Calculated properties

ReMoTe4 (P-6m2, #187) / PW91 / magnetic moment 0.05 μB/atom
CuCoNi2 (F-43m) / DFT (r2SCAN) / magnetic moment 0.75 μB/atom
HgCdSe2 (P3m1, #156) / DFT (PBE) / volume 30.3 Å³/atom
NiPtGeSi (Pmc21, #26), (001) biaxial strain, ε = -0.5% / PET-OMat-S (machine-learned potential) / energy relative to the unstrained cell 0.360 meV/atom / mean in-plane stress, positive in tension -0.820 GPa
Ni2IrPtSi4 (Pm, #6) / DFT (PBE) / formation energy -0.60 eV/atom
NiCo3Fe (R3m, #160) / PET-OMat-S (machine-learned potential) (remark: without LO-TO splitting) / highest zone-center phonon 278 cm-1
NbTi2N3 (P-3m1, #164), (0001) plane strained biaxially by -1.5%, remaining dimensions unchanged / DFT (PBE) (remark: doubtful) / energy relative to the unstrained cell 10.58 meV/atom
Fe2PtNi (Cmmm), -3% biaxial strain in the (010) plane / MACE-MPA-0 (machine-learned potential) / energy relative to the unstrained cell 18.23 meV/atom / mean in-plane stress, positive in tension -8.322 GPa
In2Ge2O7 (Fd-3m), +2% biaxial strain in the (001) plane / DFT (r2SCAN) / energy relative to the unstrained cell 11.03 meV/atom / mean in-plane stress, positive in tension 8.617 GPa
TaTi (Cmmm, #65), +2.4% uniaxial deformation along [100] / DFT (PBE) / longest distance from Ta to its first shell of neighbours 2.846 Å / mean transverse strain -0.998 %
HgCs2S2O6 (R-3m, #166) / DFT (PBEsol) / density 5.328 g/cm³ / mean distance to the nearest neighbour 1.909 Å / lattice constant a 5.699 Å / lattice constant c 20.82 Å / mean distance from the Hg site to its 6 nearest neighbours 2.413 Å
CuBaSF (P4/nmm, #129), with the lattice vectors of BaCuSeF / DFT (PBEsol) / mean distance to the nearest neighbour 2.536 Å / mean distance from the S site to its 4 nearest neighbours 2.437 Å
TaLuO4 (P-4m2, #115) / MACE-MPA-0 (machine-learned potential) (remark: without LO-TO splitting) / highest zone-center phonon 657 cm-1
CoNiB2 (P21/m, #11), -1.5% uniaxial deformation along [100] / DFT (PBEsol) / lattice constant a 3.822 Å / lattice constant b 2.976 Å / lattice constant c 5.389 Å / density 7.545 g/cm³ / mean distance to the nearest neighbour 1.926 Å / shortest distance from Co to its first shell of neighbours 2.062 Å
SiGe (Pmma, #51), +1.2% uniaxial deformation along [001] / PET-MAD-S 1.6 (machine-learned potential) / lowest optical phonon at the zone centre (negative if imaginary) 112.7 cm⁻¹
AlInZr4C2 (P-6m2, #187) / PET-OMat-S (machine-learned potential) / bulk modulus 113 GPa